{"formula": "MgZnSiO₄", "sg": "I2₁2₁2₁", "case": "+1.5% shear, axes [010] and [100]", "xc": "PBEsol", "remark": "doubtful", "hole effective mass (harmonic mean over directions) [mₑ]": 2.977}
{"formula": "SnSSe", "case": "2D slab, +3% equibiaxial in-plane strain", "xc": "PBEsol+SOC", "hole effective mass (harmonic mean over directions) [mₑ]": 0.369}
{"formula": "Lu₂TaNbO₈ (lutetium tantalum niobium oxide)", "sg": "P2", "case": "-2.25% axial strain in the [100] direction", "xc": "SCAN", "hole effective mass (harmonic mean over directions) [mₑ]": 1.694}
{"formula": "Mg₂SnGeO₆", "sg": "R3", "xc": "PBE", "remark": "doubtful", "hole effective mass (harmonic mean over directions) [mₑ]": 2.248}
{"formula": "barium dititanate", "sg": "C2", "xc": "PBEsol", "hole effective mass (harmonic mean over directions) [mₑ]": 2.720}
{"formula": "MgGa₂S₂Se₂", "sg": "C2", "case": "+2.25% (001) biaxial strain, out-of-plane dimension fixed", "xc": "PBE", "remark": "doubtful", "hole effective mass (harmonic mean over directions) [mₑ]": 0.615}
{"formula": "BaSrHf₂O₆ (barium strontium hafnium oxide)", "sg": "Amm2", "case": "+2% (001) biaxial strain, out-of-plane dimension fixed", "xc": "LDA", "remark": "doubtful", "hole effective mass (harmonic mean over directions) [mₑ]": 1.365}
{"formula": "Hf₂SnO₆ (hafnium tin oxide)", "sg": "P3̄m1", "xc": "PBEsol", "hole effective mass (harmonic mean over directions) [mₑ]": 0.969}
{"formula": "HfTi₃O₈ (hafnium titanium oxide)", "sg": "C2/m", "case": "ε = +1.5% along [001], all other strain components zero", "xc": "optB86b-vdW", "hole effective mass (harmonic mean over directions) [mₑ]": 3.567}
{"formula": "SrPbTi₂O₆ (strontium lead titanium oxide)", "sg": "P4/mmm", "xc": "WC", "remark": "doubtful", "hole effective mass (harmonic mean over directions) [mₑ]": 1.458}
{"formula": "HgZnSiS₄", "sg": "I4̄", "xc": "PBE", "hole effective mass (harmonic mean over directions) [mₑ]": 0.797, "arithmetic mean of the Voigt and Reuss shear moduli [GPa]": 19.63, "E_VRH [GPa]": 50.28, "single-crystal elastic constant C11 [GPa]": 55.47, "single-crystal elastic constant C12 [GPa]": 23.14}
{"formula": "SnGeSi₂O₈", "sg": "P2/m", "xc": "PBE", "hole effective mass (harmonic mean over directions) [mₑ]": 1.373, "arithmetic mean of the Voigt and Reuss shear moduli [GPa]": 137.8, "E_VRH [GPa]": 344.4, "ν (Hill average)": 0.250, "isotropic aggregate VP [km s⁻¹]": 8.705}